Within DFT-HSE06, Ge on Al's site next to Y on Al's site in wurtzite AlN (P63mc) (charge 0, spin 1/2, about C1 symmetry, nucleus: N with 3 Al at 1.87 to 1.92 Å and 1 Ge at 1.95 Å, 1.95 Å from the atom with the most spin) (remark: this charge is never the stable one) is found to have a site-projected net spin of p character (PAW sphere) of 0.073 electrons.
Within DFT-HSE06, Co on Y's site in cubic Y2O3 (Ia-3) (charge -2, spin 1, on the Y site with 6 O at a mean 2.28 Å, about C1 symmetry, nucleus: O with 4 Y at 2.24 to 2.30 Å, 3.74 Å from the atom with the most spin) is found to have a site-projected net spin of p character (PAW sphere) of -0.006 electrons.